DFT results

elementary step MoO2I* + * → MoOI* + O* on Mo(110) by harmonic transition-state theory on rev-vdW-DF2 (remark: this method missed its lab check on barriers; the saddle has no imaginary mode on a rigid slab; an earlier saddle may be higher) => log10(k_rev/s⁻¹) at 300 °C, per site at unit coverages 6.7